DFT results

| compound | space group | functional | root-mean-square displacement of Mg along one axis at 0 K [angstrom] | root-mean-square displacement of Ni along one axis at 0 K [angstrom] | root-mean-square displacement of O along one axis at 0 K [angstrom] |
|---|---|---|---|---|---|
| Mg6NiO8 | Fm-3m | r2SCAN+U | 0.047 | 0.032 | 0.050 |